Calculated properties

Q: What does r²SCAN+rVV10 give for HF-adsorbed α-cristobalite SiO2(101) (0.6 molecules/nm² on a surface already bearing 4.9 F/nm²) (surface unit cell of 1.63 nm²) (remark: a rebuilt layer, which a real surface needn't reach; from a provisional projection)?
A: The mean F-Si ICOHP (added F bonded to 1 Si) is -9.08 eV and the mean F-Si bond order ICOBI (added F bonded to 1 Si) is 0.67.

Task: estimate the r²SCAN+rVV10 result for Si(111) bearing one H per top Si atom, following adsorption of 2.6 HF per nm² (surface unit cell of 1.15 nm²) (remark: a rebuilt layer, which a real surface needn't reach; from a provisional projection).
Answer: mean F-Si ICOHP (added F bonded to 1 Si) -8.67 eV and mean F-Si bond order ICOBI (added F bonded to 1 Si) 0.68

Task: estimate the r²SCAN+rVV10 result for the rearranged bare (0001) surface of β-Si3N4 after fluorine replaces 4.0 nitrogen atoms per square nanometer in a ratio of 3 F to one N (surface unit cell of 1.50 nm²) (remark: a rebuilt layer, which a real surface needn't reach; from a provisional projection).
Answer: mean F-Si ICOHP (added F bonded to 1 Si) -9.11 eV and mean F-Si bond order ICOBI (added F bonded to 1 Si) 0.68

Task: estimate the r²SCAN+rVV10 result for Si0.5Ge0.5(100)-(2×1), with one H on each dimer atom, after adsorbing 4.9 HF per nm² (1.23 nm² cell) (remark: a rebuilt layer, which a real surface needn't reach; from a provisional projection; one random arrangement of the alloy).
Answer: mean F-Si ICOHP (added F bonded to 1 Si) -8.71 eV and mean F-Si bond order ICOBI (added F bonded to 1 Si) 0.68